Simulation summary

formula	space group	system	functional	remark	result
In-Ga-Zn oxide (amorphous, 4:1:1 metal atomic ratio)	-	Zn atom (neighbours O at 1.97, 2.09, 2.12 and 2.21 Å; H at 1.64 Å; nearest metal In at 2.79 Å; 1.64 Å from the defect) at interstitial H (charge -1; as H on metal; nearest metals Zn at 1.6 Å, In at 1.9 Å, Ga at 2.8 Å, In at 2.9 Å and Ga at 3.0 Å)	r2SCAN ΔSCF	not checked against measurements; a learned potential made the glass; usually not the lowest form at this charge; includes a lasting rearrangement of the glass; without the cell's charged background, about 0.2 eV higher per unit of positive charge	ΔBE(Zn 2p) relative to the Zn mean in the defect-free film 0.28 eV
In-Ga-Zn oxide (amorphous, 3:2:1 metal atomic ratio)	-	Zn atom (neighbours O at 1.94, 2.00 and 2.09 Å; H at 1.53 Å; nearest metal Ga at 3.02 Å; 1.53 Å from the defect) at an O vacancy holding two H (charge 0; as two H on metals; the missing O was bonded to 1 In, 1 Ga and 1 Zn; nearest metals Ga at 1.8 Å, Zn at 1.9 Å, In at 2.2 Å, Ga at 3.2 Å and Ga at 3.5 Å)	LAK ΔSCF on r2SCAN geometries	not checked against measurements; a learned potential made the glass	ΔBE(Zn 2p) relative to the Zn mean in the defect-free film 0.14 eV
zincblende ZnSe	#216	Au dopant on a Zn site, charge -1, atom: Zn with 4 Se at 2.41 to 2.47 Å, 4.0 Å from the defect	HSE06 ΔSCF on r2SCAN geometries	such values missed their lab check, which had only other elements	Zn 2p XPS chemical shift relative to the defect-free host -0.43 eV
amorphous gallium zinc oxide with an atomic Ga:Zn ratio of 1:1	-	Zn atom (neighbours O at 1.94, 1.97 and 2.03 Å; H at 1.72 Å; nearest metal Ga at 2.76 Å; 1.72 Å from the defect) at an O vacancy holding one H (charge +1; as H on metal; the missing O was bonded to 1 Ga and 3 Zn; nearest metals Zn at 1.9 Å, Zn at 1.9 Å, Ga at 2.0 Å, Zn at 2.4 Å and Zn at 3.7 Å)	HSE06 ΔSCF on r2SCAN geometries	not checked against measurements; a learned potential made the glass; without the cell's charged background, about 0.2 eV higher per unit of positive charge	ΔBE(Zn 2p) relative to the Zn mean in the defect-free film 0.68 eV
In-Ga-Zn oxide (amorphous, 3:1:2 metal atomic ratio)	-	Zn atom (neighbours O at 1.97, 2.00, 2.04, 2.11 and 2.13 Å; nearest metal In at 3.10 Å; 2.47 Å from the defect) at interstitial H (charge +1; as a hydroxyl; nearest metals Zn at 2.3 Å, Zn at 2.5 Å, Zn at 2.8 Å, Ga at 3.1 Å and Zn at 3.1 Å)	LAK ΔSCF on r2SCAN geometries	not checked against measurements; a learned potential made the glass; without the cell's charged background, about 0.2 eV higher per unit of positive charge	ΔBE(Zn 2p) relative to the Zn mean in the defect-free film -0.22 eV
In-Ga-Zn oxide (amorphous, 3:1:1 metal atomic ratio)	-	metal atom (of those within 4 Å) whose 1s level changes most at interstitial H (charge +1)	LAK ΔSCF on r2SCAN geometries	not checked against measurements; a learned potential made the glass; without the cell's charged background, about 0.2 eV higher per unit of positive charge; some sites include a lasting rearrangement of the glass	Zn 2p ⟨ΔE$_{b}$⟩ over 6 Zn sites (zero at the mean Zn binding energy of the film without defects) 0.32 eV; minimum Zn 2p core-level binding-energy shift over 6 Zn sites (relative to the Zn mean in the defect-free film) 0.22 eV; Zn 2p BE shift vs. the defect-free film's Zn mean (highest of 6 sites occupied by Zn) 0.45 eV
amorphous indium zinc oxide with an atomic In:Zn ratio of 1:2	-	Zn atom (neighbours O at 1.89, 2.01, 2.02 and 2.03 Å; nearest metal Zn at 2.72 Å; 2.65 Å from the defect) at an O vacancy (charge +2; the missing O was bonded to 1 In and 3 Zn; nearest metals Zn at 1.9 Å, Zn at 2.3 Å, In at 2.3 Å, Zn at 2.6 Å and Zn at 2.9 Å)	LAK ΔSCF on r2SCAN geometries	not checked against measurements; a learned potential made the glass; without the cell's charged background, about 0.2 eV higher per unit of positive charge	ΔBE(Zn 2p) relative to the Zn mean in the defect-free film 0.14 eV
amorphous In-Zn oxide (In:Zn = 1:5)	-	Zn atom (with a share of the trapped electrons; neighbours O at 1.92, 2.01 and 2.01 Å; nearest metal In at 2.52 Å; 1.91 Å from the defect) at an O vacancy with one H 3.5 Å away (charge -1; as H on metal; the missing O was bonded to 1 In and 3 Zn; the metals nearest to the vacant site are In at 1.6 Å, Zn at 1.9 Å, Zn at 2.6 Å, Zn at 2.6 Å and Zn at 3.0 Å)	LAK ΔSCF on r2SCAN geometries	not checked against measurements; a learned potential made the glass; metals trap two of the electrons, and in HSE06 such forms are almost never as stable as charge +1; includes a lasting rearrangement of the glass; without the cell's charged background, about 0.2 eV higher per unit of positive charge	ΔBE(Zn 2p) relative to the Zn mean in the defect-free film 0.36 eV
amorphous In-Zn oxide (In:Zn = 2:1)	-	nearest metal to an H on metal at an O vacancy holding one H (charge -1; with two electrons trapped on metals)	LAK ΔSCF on r2SCAN geometries	not checked against measurements; a learned potential made the glass; without the cell's charged background, about 0.2 eV higher per unit of positive charge; most sites may ionize in a larger cell; some sites aren't minima in HSE06; some sites include a lasting rearrangement of the glass; most sites are probably less stable than at charge +1	minimum Zn 2p core-level binding-energy shift over 8 Zn sites (relative to the Zn mean in the defect-free film) -0.07 eV; Zn 2p BE shift vs. the defect-free film's Zn mean (highest of 8 sites occupied by Zn) 0.36 eV
wurtzite GaN	#186	complex formed by an Al dopant on a Ga site and a Zn dopant on a Ga site, charge -1, atom: Zn with 4 N at 2.02 to 2.03 Å, part of the defect	PBEsol ΔSCF on r2SCAN geometries	such values missed their lab check, which had only other elements	Zn 2p binding energy minus that of zinc substituting for gallium in charge state -1 0.04 eV
In-Ga-Zn oxide (amorphous, 1:3:2 metal atomic ratio)	-	Zn atom (neighbours O at 1.87, 1.92, 1.97 and 2.30 Å; nearest metal Ga at 2.87 Å; 2.61 Å from the defect) at an O vacancy (charge +2; the missing O was bonded to 2 Ga and 1 Zn; nearest metals Ga at 1.9 Å, Zn at 2.6 Å, Ga at 2.6 Å, Ga at 3.3 Å and Zn at 3.4 Å)	LAK ΔSCF on r2SCAN geometries	not checked against measurements; a learned potential made the glass; without the cell's charged background, about 0.2 eV higher per unit of positive charge	ΔBE(Zn 2p) relative to the Zn mean in the defect-free film 0.01 eV
In-Ga-Zn oxide (amorphous, 2:1:2 metal atomic ratio)	-	Zn atom (with a share of the trapped electrons; neighbours O at 1.95 and 2.05 Å; H at 1.69 Å; nearest metal In at 2.54 Å; 1.69 Å from the defect) at an O vacancy with one H 2.2 Å away (charge -1; as H on metal; the missing O was bonded to 2 In and 1 Zn; the metals nearest to the vacant site are Zn at 1.7 Å, In at 2.0 Å, In at 2.4 Å, Zn at 2.9 Å and Ga at 3.5 Å)	r2SCAN ΔSCF	not checked against measurements; a learned potential made the glass; metals trap two of the electrons, and in HSE06 such forms are almost never as stable as charge +1; without the cell's charged background, about 0.2 eV higher per unit of positive charge	ΔBE(Zn 2p) relative to the Zn mean in the defect-free film 0.47 eV
In-Ga-Zn oxide (amorphous, 1:3:6 metal atomic ratio)	-	Zn atom (neighbours O at 1.93, 2.00 and 2.01 Å; H at 1.64 Å; nearest metal Zn at 2.93 Å; 1.64 Å from the defect) at an O vacancy holding one H (charge +1; as H on metal; the missing O was bonded to 4 Zn; nearest metals Zn at 1.8 Å, Zn at 2.1 Å, Zn at 2.7 Å, Zn at 2.8 Å and Ga at 3.5 Å)	LAK ΔSCF on r2SCAN geometries	not checked against measurements; a learned potential made the glass; without the cell's charged background, about 0.2 eV higher per unit of positive charge	ΔBE(Zn 2p) relative to the Zn mean in the defect-free film 0.24 eV
cubic ZnS	-	complex formed by an Al dopant on a Zn site and a S vacancy, charge -1, atom: Zn with 3 S at 2.44 to 2.95 Å and 1 Al at 2.49 Å, 1.7 Å from the defect	PBEsol ΔSCF on r2SCAN geometries	such values missed their lab check, which had only other elements	Zn 2p XPS chemical shift relative to the defect-free host -0.71 eV
In-Ga-Zn oxide (amorphous, 1:4:1 metal atomic ratio)	-	Zn atom (with a share of the trapped electrons; neighbours O at 2.02, 2.04 and 2.04 Å; nearest metal In at 2.57 Å; 2.3 Å from the defect) at interstitial H (charge -1; as a hydroxyl; nearest metals Zn at 2.3 Å, Ga at 2.3 Å, In at 2.5 Å, Ga at 2.8 Å and Ga at 3.0 Å)	LAK ΔSCF on r2SCAN geometries	not checked against measurements; a learned potential made the glass; metals trap two of the electrons, and in HSE06 such forms are almost never as stable as charge +1; without the cell's charged background, about 0.2 eV higher per unit of positive charge	ΔBE(Zn 2p) relative to the Zn mean in the defect-free film 0.04 eV
amorphous indium zinc oxide with an atomic In:Zn ratio of 1:3	-	Zn atom (neighbours O at 2.01, 2.04, 2.05 and 2.13 Å; H at 1.76 Å; nearest metal Zn at 2.78 Å; 1.76 Å from the defect) at an O vacancy holding one H (charge +1; as H on metal; the missing O was bonded to 1 In and 3 Zn; nearest metals Zn at 1.8 Å, Zn at 2.0 Å, In at 2.4 Å, Zn at 2.5 Å and Zn at 3.0 Å)	HSE06 ΔSCF on r2SCAN geometries	not checked against measurements; a learned potential made the glass; without the cell's charged background, about 0.2 eV higher per unit of positive charge	ΔBE(Zn 2p) relative to the Zn mean in the defect-free film 0.13 eV
amorphous Ga-Zn oxide (Ga:Zn = 1:5)	-	Zn atom (neighbours O at 1.90, 1.92, 2.00 and 2.19 Å; nearest metal Ga at 3.06 Å; 2.63 Å from the defect) at interstitial H (charge +1; as a hydroxyl; nearest metals Zn at 2.4 Å, Ga at 2.5 Å, Zn at 2.6 Å, Ga at 2.6 Å and Zn at 2.8 Å)	r2SCAN ΔSCF	not checked against measurements; a learned potential made the glass; without the cell's charged background, about 0.2 eV higher per unit of positive charge	ΔBE(Zn 2p) relative to the Zn mean in the defect-free film 0.48 eV
In-Ga-Zn oxide (amorphous, 1:2:1 metal atomic ratio)	-	Zn atom (neighbours O at 1.84, 1.87 and 1.96 Å; nearest metal Zn at 2.79 Å), quenched structure 8, no defects	r2SCAN ΔSCF	not checked against measurements; a learned potential made the glass	ΔBE(Zn 2p) relative to the Zn mean in the defect-free film 0.11 eV
glassy InGaZnO$_{4}$	-	Zn atom (neighbours O at 2.08, 2.13, 2.15 and 2.15 Å; H at 1.58 Å; nearest metal Zn at 2.73 Å; 1.58 Å from the defect) at an O vacancy with one H 2.7 Å away (charge -1; as H on metal; the missing O was bonded to 1 In and 3 Zn; the metals nearest to the vacant site are In at 1.4 Å, Zn at 2.2 Å, Zn at 2.4 Å, Zn at 3.0 Å and In at 3.2 Å)	LAK ΔSCF on r2SCAN geometries	not checked against measurements; a learned potential made the glass; metals trap two of the electrons, and in HSE06 such forms are almost never as stable as charge +1; includes a lasting rearrangement of the glass; without the cell's charged background, about 0.2 eV higher per unit of positive charge	ΔBE(Zn 2p) relative to the Zn mean in the defect-free film 0.15 eV